DFT-LDA gives orthorhombic BaPbAsCl in Pmm2 a density of states within about 0.2 eV of the Fermi level of 0.325 states/eV per atom.